Computed values

With revTPSS, we obtain for intermetallic Li<sub>6</sub>CdTl<sub>5</sub> (space group P3m1, #156) a density of states within about 0.4 eV of the Fermi energy of 0.332 states/eV per atom. With PET-OMat-S (machine-learned potential), we obtain for PtNi<sub>3</sub>GeSi<sub>3</sub> (space group Pm, #6) a formation energy of -0.47 eV per atom. With r2SCAN+D3(BJ), we obtain for a (100) slab of stishovite (SiO<sub>2</sub>) (space group P4<sub>2</sub>/mnm, #136) (t<sub>film</sub> = 10.6 Å) (remark: doubtful: it includes the strain energy of another functional's geometry) a surface energy γ of 1.66 J/m^2. Measurements on SiO2 (amorphous) find a mean surface energy of 0.26 J/m² (296 K, total surface energy, anhydrous, heat of solution). With DFT (PBEsol), we obtain for TaTe4 (space group P4/mcc) (remark: doubtful: it includes the strain energy of another functional's geometry) a formation energy of -0.25 eV per atom. With DFT-LDA, we obtain for HfTiC (hafnium titanium carbide) (space group R3m, #160) a density of states within about 0.2 eV of the Fermi energy of 0.573 states/eV per atom and a mean magnitude of the group velocity on the Fermi surface of 3.249 10⁵ m/s. With DFT (PBEsol), we obtain for substitutional strontium on the lanthanum site (site 1 of 2) in ordered LaTa<sub>0.5</sub>Nb<sub>0.5</sub>O<sub>4</sub> (space group C2, #5) (1-in-4 replacement) (remark: doubtful) a total spin magnetic moment of the cell of 0.472 μ_B and a maximum local spin moment of 0.039 μ_B. With DFT (PBE), we obtain for substitutional carbon on the nitrogen site (next to 1 Hf and 3 Si) in Hf<sub>3</sub>Si<sub>3</sub>N<sub>8</sub> (space group R-3m, #166) (1-in-16 replacement) an a-axis lattice constant of 5.936 Å, a lattice parameter c of 15.26 Å, an average bond length at the dopant site (4 nearest neighbors) of 2.099 Å and an atomic volume change ΔΩ/Ω<sub>0</sub> of 1.017 %. Calculations on a (0001) slab of hcp Rh (t<sub>film</sub> = 10.8 Å) with DFT (PBEsol) yield a surface energy γ of 2.28 J/m^2. With DFT (PBEsol), we obtain for neutral antisite tellurium on the mercury sublattice in ordered Hg<sub>0.5</sub>Zn<sub>0.5</sub>Te (space group P3m1, #156) (cell size N<sub>atoms</sub> = 36) a mean radial displacement of the defect's first coordination shell (positive outward) of 0.117 Å and a max. displacement of host atoms of 0.410 Å. Calculations on AgFeO<sub>2</sub> (silver iron oxide) (space group R-3m, #166) with revTPSS yield a density of states within about 0.4 eV of the Fermi energy of 0.568 states/eV per atom, a spin polarization around the Fermi energy of -89.32 % and a maximum local spin moment of 1.005 μ_B. Calculations on substitutional germanium on the phosphorus site (site 1 of 2) in LaYP<sub>2</sub>O<sub>8</sub> (space group I-4m2, #119) (25% Ge-doped) with r2SCAN meta-GGA yield an a-axis lattice constant of 7.121 Å, a lattice parameter c of 6.272 Å, an average bond length at the dopant site (4 nearest neighbors) of 1.749 Å and an atomic volume change ΔΩ/Ω<sub>0</sub> of 3.166 %. Calculations on substitutional arsenic on the selenium site (site 3 of 5) in ordered W<sub>0.25</sub>Mo<sub>0.75</sub>S<sub>0.75</sub>Se<sub>1.25</sub> (space group P3m1, #156) (6.67% As-doped) with GFN1-xTB (tight binding) yield a theoretical largest eigenvalue gap in the neighborhood of the Fermi level of 0.837 eV and a theoretical occupied-unoccupied gap of 0.000 eV. Calculations on a two-dimensional structure of TaSSe (space group R3m, #160) (3L) with PBE+D3(BJ) yield a density of states within about 0.2 eV of the Fermi energy of 0.760 states/eV per atom. Calculations on Pt substituting for Ni in NiCuAl (space group P3m1) (1 in 9) with DFT (PBE) yield an a-axis lattice constant of 2.700 Å, a lattice parameter c of 6.066 Å, an average bond length at the dopant site (12 nearest neighbors) of 2.656 Å and an atomic volume change ΔΩ/Ω<sub>0</sub> of 1.532 %. With DFT (PBEsol), we obtain for a (100) slab of ordered InTe<sub>0.5</sub>S<sub>0.5</sub> (space group Pmn2<sub>1</sub>, #31) (t<sub>film</sub> = 4.2 Å) a surface energy γ of 0.15 J/m^2. With optB88-vdW, we obtain for substitutional antimony on the germanium site in Sn<sub>2</sub>CGe (space group P-4m2, #115) (1-in-8 replacement) a density of states within about 0.4 eV of the Fermi energy of 0.224 states/eV per atom.